Computed values

When W substituting for Cu at the coincidence interface of Al-terminated θ-CuAl2(001) with TiN(001) (one solute atom per 0.72 nm², matched at 1:4 surface cells, rotated by 0°, TiN strained by 0.3% and 0.3%) is calculated with r2SCAN (remark: not checked against measurements; an idealized interface, with no sites tried inside the TiN; may depend strongly on the coverage), the fracture-surface segregation energy of a substitutional solute relative to bulk CuAl2, solute on the CuAl2 side (negative if bound) is -0.35 eV.